Simulation summary

DFT-HSE06 gives ordered Ga₀.₅Al₀.₅P₀.₇₅Sb₀.₂₅ (R3m, No. 160) (shear strain of +6.75% between the [0001] and [11̄00] directions) a computed E_gap of 0.82 eV.
DFT-HSE06 predicts that AgCu₂VSe₄ (P4̄2m, No. 111) has a computed E_gap of 1.67 eV.
DFT-HSE06 gives ZrPd₂Au (I4/mmm, No. 139) a computed E_gap of 0.00 eV.
HSE12s gives Ni2AuGa (P4/mmm) a computed E_gap of 0.00 eV.